Calculated properties

Task: estimate the PBEsol result for a neutral oxygen vacancy ($\mathrm{V_{O}}$) (next to 2 Cu and 4 Mg) in tetragonal CuGaMg$_6$O$_8$ [#123] (32-atom cell).
Answer: DOS within ~0.4 eV of E$_F$ 0.004 states/eV per atom